According to r2SCAN+rVV10, C8H12Cl4N4S2Zn (space group P-1, triclinic) has a n(Zn 3d) per atom summed over filled states of 10, a normalized first moment of the occupied Zn 3d projected density of states about the VBM of -5.60 eV, a n(C 2p) per atom summed over filled states of 2.6, a normalized first moment of the occupied C 2p projected density of states about the VBM of -5.68 eV, a n(N 2p) per atom summed over filled states of 3.8 and a normalized first moment of the occupied N 2p projected density of states about the VBM of -6.73 eV.

At the DFT-r2SCAN level, Fr2Pb2Ge2O7 (space group P-3m1) shows a n(Pb 6s) per atom summed over filled states of 1.7, a normalized first moment of the occupied Pb 6s projected density of states about the VBM of -5.19 eV, a n(Pb 6p) per atom summed over filled states of 1.2, a normalized first moment of the occupied Pb 6p projected density of states about the VBM of -2.04 eV, a n(Ge 4s) per atom summed over filled states of 0.5 and a normalized first moment of the occupied Ge 4s projected density of states about the VBM of -6.72 eV.

At the DFT-r2SCAN level, CrRh2Al8 (space group Immm, orthorhombic) shows a n(Cr 3d) per atom summed over filled states of 5.5, an E_F-referenced center of mass of the occupied Cr 3d partial DOS of -1.82 eV, a n(Rh 4d) per atom summed over filled states of 8.5, an E_F-referenced center of mass of the occupied Rh 4d partial DOS of -3.53 eV, a n(Al 3p) per atom summed over filled states of 2.1 and an E_F-referenced center of mass of the occupied Al 3p partial DOS of -4.31 eV.

According to DFT-r2SCAN, Y5Mn2Bi (space group I4/mcm) has a n(Y 4d) per atom summed over filled states of 2.2, an E_F-referenced center of mass of the occupied Y 4d partial DOS of -1.27 eV, a n(Mn 3d) per atom summed over filled states of 5.5, an E_F-referenced center of mass of the occupied Mn 3d partial DOS of -2.88 eV, a n(Bi 6s) per atom summed over filled states of 1.6 and an E_F-referenced center of mass of the occupied Bi 6s partial DOS of -11.19 eV.

At the DFT-r2SCAN level, Cs3K3HgF8 (space group R-3m) shows a n(Cs 5p) per atom summed over filled states of 5.9, a normalized first moment of the occupied Cs 5p projected density of states about the VBM of -5.90 eV, a n(K 3p) per atom summed over filled states of 6.0, a normalized first moment of the occupied K 3p projected density of states about the VBM of -10.53 eV, a n(Hg 5d) per atom summed over filled states of 9.9 and a normalized first moment of the occupied Hg 5d projected density of states about the VBM of -3.60 eV.

According to DFT-r2SCAN, NaHSeO4 (space group P2_1/c, monoclinic) has a n(H 1s) per atom summed over filled states of 0.3, a normalized first moment of the occupied H 1s projected density of states about the VBM of -6.62 eV, a n(Se 4p) per atom summed over filled states of 1.5, a normalized first moment of the occupied Se 4p projected density of states about the VBM of -5.01 eV, a n(O 2p) per atom summed over filled states of 4.9 and a normalized first moment of the occupied O 2p projected density of states about the VBM of -2.01 eV.

At the r2SCAN+rVV10 level, LaY2Te3 (space group P-3m1, trigonal) shows a n(La 5d) per atom summed over filled states of 2.3, a n(La 4f) per atom summed over filled states of 0.2, an E_F-referenced center of mass of the occupied La 4f partial DOS of -1.83 eV, a n(Y 4d) per atom summed over filled states of 2.2, a n(Te 5s) per atom summed over filled states of 1.6 and an E_F-referenced center of mass of the occupied Te 5s partial DOS of -12.74 eV.

At the DFT-r2SCAN level, Ag3Sc3AlSe8 (space group R-3m, rhombohedral) shows a n(Ag 4d) per atom summed over filled states of 9.8, an E_F-referenced center of mass of the occupied Ag 4d partial DOS of -3.22 eV, a n(Sc 3d) per atom summed over filled states of 1.6, a n(Al 3p) per atom summed over filled states of 1.8, a n(Se 4p) per atom summed over filled states of 4.8 and an E_F-referenced center of mass of the occupied Se 4p partial DOS of -2.41 eV.

At the DFT-r2SCAN level, Ti5ZnAl3 (space group P6_3/mcm, hexagonal) shows a n(Ti 3d) per atom summed over filled states of 3.0, an E_F-referenced center of mass of the occupied Ti 3d partial DOS of -1.27 eV, a n(Zn 3d) per atom summed over filled states of 9.9, an E_F-referenced center of mass of the occupied Zn 3d partial DOS of -7.39 eV, a n(Al 3p) per atom summed over filled states of 2.6 and an E_F-referenced center of mass of the occupied Al 3p partial DOS of -2.31 eV.

At the r2SCAN+rVV10 level, RbK2Ag3Bi2 (space group R-3m, rhombohedral) shows a n(Bi 6s) per atom summed over filled states of 1.8, a normalized first moment of the occupied Bi 6s projected density of states about the VBM of -10.05 eV, a n(Bi 6p) per atom summed over filled states of 4.3 and a normalized first moment of the occupied Bi 6p projected density of states about the VBM of -1.10 eV.

According to r2SCAN+rVV10, Sn2BiTe (space group I41/amd) has a n(Sn 5s) per atom summed over filled states of 1.7, an E_F-referenced center of mass of the occupied Sn 5s partial DOS of -6.60 eV, a n(Sn 5p) per atom summed over filled states of 2.2, a n(Bi 6s) per atom summed over filled states of 1.8, an E_F-referenced center of mass of the occupied Bi 6s partial DOS of -10.88 eV and a n(Bi 6p) per atom summed over filled states of 3.2.

At the r2SCAN+U level, ScGaCr2O6 (space group R3, rhombohedral) shows a n(Sc 3d) per atom summed over filled states of 1.2, a normalized first moment of the occupied Sc 3d projected density of states about the VBM of -3.67 eV, a n(Ga 4s) per atom summed over filled states of 0.5, a normalized first moment of the occupied Ga 4s projected density of states about the VBM of -6.32 eV, a n(Ga 4p) per atom summed over filled states of 0.7 and a normalized first moment of the occupied Ga 4p projected density of states about the VBM of -4.63 eV.

According to r2SCAN+rVV10, RbRhAs (space group P4/nmm) has a n(As 4p) per atom summed over filled states of 3.7 and an E_F-referenced center of mass of the occupied As 4p partial DOS of -4.14 eV.

According to DFT-r2SCAN, LaPtCu (space group P63/mmc) has a n(La 5d) per atom summed over filled states of 2.1, an E_F-referenced center of mass of the occupied La 5d partial DOS of -2.98 eV, a n(La 4f) per atom summed over filled states of 0.2, an E_F-referenced center of mass of the occupied La 4f partial DOS of -2.49 eV, a n(Pt 5d) per atom summed over filled states of 9.1 and an E_F-referenced center of mass of the occupied Pt 5d partial DOS of -3.42 eV.

At the DFT-r2SCAN level, Mg3RuIr2Sn3 (space group P-62m) shows a n(Sn 5p) per atom summed over filled states of 3.0 and an E_F-referenced center of mass of the occupied Sn 5p partial DOS of -3.65 eV.

At the DFT-r2SCAN level, LiCa2Rh2 (space group Immm, orthorhombic) shows a n(Rh 4d) per atom summed over filled states of 8.8 and an E_F-referenced center of mass of the occupied Rh 4d partial DOS of -2.13 eV.

According to DFT-r2SCAN, BaFeNiAs2 (space group I-4m2, tetragonal) has a n(As 4s) per atom summed over filled states of 1.7, an E_F-referenced center of mass of the occupied As 4s partial DOS of -11.40 eV, a n(As 4p) per atom summed over filled states of 4.2 and an E_F-referenced center of mass of the occupied As 4p partial DOS of -3.51 eV.

At the DFT-r2SCAN level, YNiRh4Ga2 (space group P4/mmm, tetragonal) shows a n(Y 4d) per atom summed over filled states of 2.2, an E_F-referenced center of mass of the occupied Y 4d partial DOS of -3.14 eV, a n(Ni 3d) per atom summed over filled states of 8.6, an E_F-referenced center of mass of the occupied Ni 3d partial DOS of -2.16 eV, a n(Rh 4d) per atom summed over filled states of 8.4 and an E_F-referenced center of mass of the occupied Rh 4d partial DOS of -2.55 eV.

According to r2SCAN+rVV10, SrPb2Br6 (space group R-3m, rhombohedral) has a n(Pb 6s) per atom summed over filled states of 2.0, a normalized first moment of the occupied Pb 6s projected density of states about the VBM of -6.35 eV, a n(Pb 6p) per atom summed over filled states of 1.3, a n(Br 4p) per atom summed over filled states of 5.5 and a normalized first moment of the occupied Br 4p projected density of states about the VBM of -1.55 eV.

According to r2SCAN+rVV10, Cs3RbNp2Se6 (space group C2/m, monoclinic) has a n(Cs 5p) per atom summed over filled states of 6.0, a normalized first moment of the occupied Cs 5p projected density of states about the VBM of -8.47 eV, a n(Rb 4p) per atom summed over filled states of 6.0, a normalized first moment of the occupied Rb 4p projected density of states about the VBM of -10.08 eV, a n(Np 6d) per atom summed over filled states of 2.3 and a n(Np 5f) per atom summed over filled states of 3.9.

According to r2SCAN+rVV10, RbPb3Br7 (space group C2/m, monoclinic) has a n(Rb 4p) per atom summed over filled states of 6.0, a normalized first moment of the occupied Rb 4p projected density of states about the VBM of -9.74 eV, a n(Pb 6s) per atom summed over filled states of 2.0, a normalized first moment of the occupied Pb 6s projected density of states about the VBM of -6.50 eV, a n(Pb 6p) per atom summed over filled states of 1.4 and a n(Br 4p) per atom summed over filled states of 5.4.

At the DFT-r2SCAN level, NiPd4 (space group I4/mmm) shows a n(Ni 3d) per atom summed over filled states of 8.7, an E_F-referenced center of mass of the occupied Ni 3d partial DOS of -2.18 eV, a n(Pd 4d) per atom summed over filled states of 9.3 and an E_F-referenced center of mass of the occupied Pd 4d partial DOS of -2.68 eV.

According to r2SCAN+rVV10, CaAu2GeS4 (space group I222, orthorhombic) has a n(Au 5d) per atom summed over filled states of 9.6, a normalized first moment of the occupied Au 5d projected density of states about the VBM of -3.35 eV, a n(Ge 4s) per atom summed over filled states of 1.2, a normalized first moment of the occupied Ge 4s projected density of states about the VBM of -10.69 eV, a n(Ge 4p) per atom summed over filled states of 2.2 and a n(S 3p) per atom summed over filled states of 4.7.

At the DFT-r2SCAN level, LaGdTl6 (space group P4/mmm, tetragonal) shows a n(Gd 4f) per atom summed over filled states of 7.0, an E_F-referenced center of mass of the occupied Gd 4f partial DOS of -5.97 eV, a n(Tl 6s) per atom summed over filled states of 1.4, an E_F-referenced center of mass of the occupied Tl 6s partial DOS of -6.21 eV, a n(Tl 6p) per atom summed over filled states of 1.7 and an E_F-referenced center of mass of the occupied Tl 6p partial DOS of -2.56 eV.

According to r2SCAN+rVV10, Rb2UO2I4 (space group C2/m, monoclinic) has a n(O 2p) per atom summed over filled states of 4.2, a normalized first moment of the occupied O 2p projected density of states about the VBM of -3.73 eV, a n(I 5p) per atom summed over filled states of 5.4 and a normalized first moment of the occupied I 5p projected density of states about the VBM of -1.15 eV.

According to DFT-r2SCAN, Yb5Ru19P12 (space group P-62m, hexagonal) has a n(Yb 5d) per atom summed over filled states of 2.0, a n(Yb 4f) per atom summed over filled states of 13.5, an E_F-referenced center of mass of the occupied Yb 4f partial DOS of -0.77 eV, a n(Ru 4d) per atom summed over filled states of 7.4, an E_F-referenced center of mass of the occupied Ru 4d partial DOS of -2.64 eV and a n(P 3p) per atom summed over filled states of 3.3.

According to DFT-r2SCAN, Hf3Zr3Sn2 (space group Pmmm, orthorhombic) has a n(Sn 5p) per atom summed over filled states of 3.1 and an E_F-referenced center of mass of the occupied Sn 5p partial DOS of -3.21 eV.

According to r2SCAN+rVV10, C2H2N8O3Pb (space group C2/c, monoclinic) has a n(Pb 6s) per atom summed over filled states of 2.0, a normalized first moment of the occupied Pb 6s projected density of states about the VBM of -5.30 eV, a n(Pb 6p) per atom summed over filled states of 0.9, a normalized first moment of the occupied Pb 6p projected density of states about the VBM of -3.82 eV, a n(C 2p) per atom summed over filled states of 2.1 and a normalized first moment of the occupied C 2p projected density of states about the VBM of -5.61 eV.

According to r2SCAN+rVV10, Rb3Pb2PaSe6 (space group C2/m, monoclinic) has a n(Rb 4p) per atom summed over filled states of 6.0, a normalized first moment of the occupied Rb 4p projected density of states about the VBM of -10.65 eV, a n(Pb 6s) per atom summed over filled states of 1.9, a normalized first moment of the occupied Pb 6s projected density of states about the VBM of -6.65 eV, a n(Pb 6p) per atom summed over filled states of 1.6 and a n(Pa 6d) per atom summed over filled states of 2.7.

According to DFT-r2SCAN, CrPd5Pt2 (space group Pbam) has a n(Cr 3d) per atom summed over filled states of 4.8, an E_F-referenced center of mass of the occupied Cr 3d partial DOS of -2.02 eV, a n(Pd 4d) per atom summed over filled states of 9.3, an E_F-referenced center of mass of the occupied Pd 4d partial DOS of -2.77 eV, a n(Pt 5d) per atom summed over filled states of 9.0 and an E_F-referenced center of mass of the occupied Pt 5d partial DOS of -3.14 eV.

According to DFT-r2SCAN, YCu2GeSi (space group I4mm) has a n(Ge 4p) per atom summed over filled states of 3.3, an E_F-referenced center of mass of the occupied Ge 4p partial DOS of -3.59 eV, a n(Si 3p) per atom summed over filled states of 3.2 and an E_F-referenced center of mass of the occupied Si 3p partial DOS of -3.75 eV.

At the r2SCAN+rVV10 level, Cs2ReIBr5 (space group I4mm, tetragonal) shows a n(Cs 5p) per atom summed over filled states of 6.0, a normalized first moment of the occupied Cs 5p projected density of states about the VBM of -7.11 eV, a n(Re 5d) per atom summed over filled states of 5.2, a normalized first moment of the occupied Re 5d projected density of states about the VBM of -2.65 eV, a n(I 5p) per atom summed over filled states of 5.3 and a normalized first moment of the occupied I 5p projected density of states about the VBM of -1.44 eV.